At the PET-OMAD-S (machine-learned potential) level, V_{Al}^0 (site 1 of 9) in Al9NiPt5 [P3m1, No. 156] (45-atom supercell, referenced to the pure elements) shows a formation energy E_f of 2.2 eV.
According to DFT-PBEsol, V_{Ta}^0 in CoMgRuTa [F-43m, No. 216] (cell size N_atoms = 32) has a mean outward relaxation of the nearest neighbours around the defect of 0.017 Å and a largest displacement of a host atom of 0.060 Å.
According to DFT-PBEsol, Nb_{Sc} in MoSc2Si2 [P4/mbm, No. 127] (1/12 substitution) has a substitutional energy of 0.1 eV.
According to r2SCAN+SOC, Pt substituting for Ge in Hf4Co7Ge6 [Im-3m] (1 in 12) has a substitutional energy of 0.6 eV.
At the PET-OMAD-S+D3(BJ) (machine-learned potential) level, CdSn2I6 [C2/m] shows a G_Hill of 8.15 GPa, an E_Hill of 21.46 GPa and a Voigt-Reuss-Hill Poisson ratio ν_VRH of 0.318.
According to DFT-PBEsol, the (010) surface of Nb2WRuO8 [Cmmm] (6.9 Å film) has a density of states within about 0.2 eV of the Fermi energy of 0.484 states/eV per atom.
At the PBEsol+D3(BJ) level, the (100) surface of Sr2ZnPAs [P21/m] (14.1 Å film) shows an ionization potential of 2.5 eV.
At the DFT-PBEsol level, GeNi10Si [P-1, No. 2] shows a density of states within about 0.4 eV of the Fermi energy of 1.343 states/eV per atom, a spin polarization near the Fermi level of -7.24 %, a largest local spin magnetic moment μ_spin of 0.101 μ_B and a mixing enthalpy with respect to C2/m Ni5Si and C2/m Ni5Ge of 1.059 meV per atom.
According to rev-vdW-DF2, Cu4LaPd8 [C2/m, No. 12] has a density of states within about 0.4 eV of the Fermi energy of 0.779 states/eV per atom.
According to hybrid DFT (HSE06), N2NbOY [Ima2, No. 46] has a calculated electronic band gap of 2.2 eV.
At the hybrid DFT (HSE06) level, the (100) surface of VCr7 [I4/mmm] (8.0 Å film) shows an electron work function of 4.9 eV.
According to DFT (r2SCAN), Ge3HfO8 [P2, No. 3] has a strong optical absorption onset E_onset at 10 μm⁻¹ of 5.036 eV, a R at 589 nm of 12.31 %, a real part of the complex refractive index at 589 nm of 2.081, a k at 589 nm of 0.000, a real part of the complex refractive index at 193 nm of 2.542 and a k at 193 nm of 0.514.